Computed values

[HSE03] Mg2Zn3SeTe4 (R3m): theoretical E_gap = 1.31 eV
[DFT-PBE] Mg4V2O9 (P-3c1): theoretical E_gap = 1.97 eV
[DFT-HSE06] Ba2LaTaO6 (C2/m): theoretical E_gap = 5.10 eV
[HSE06@PBE] CsLiPb2Cl6 (P4/mmm), pressure: 4.5 GPa: theoretical E_gap = 2.64 eV
[HSE06@PBE] CdMg3O4 (P3m1): theoretical E_gap = 2.56 eV
[DFT-HSE06] InAl3O6 (R-3): theoretical E_gap = 5.23 eV
[PBE0] YInAl2O6 (R32): theoretical E_gap = 4.53 eV
[DFT-PBE] AuAg2In (P3m1), under biaxial strain of -1.2% in the (11-20) plane: theoretical E_gap = 0.00 eV
[B3LYP] Ca5As3H (P63/mcm), +2% biaxial strain in the (0001) plane, other dimensions held: theoretical E_gap = 1.53 eV
[HSE06@PBE] ZnSnS2 (P-6m2): theoretical E_gap = 1.36 eV
[DFT (LDA)] TaNbTe4 (P-3m1): theoretical E_gap = 0.00 eV
[HSEsol] LiCuCl2 (Pmn21): theoretical E_gap = 3.38 eV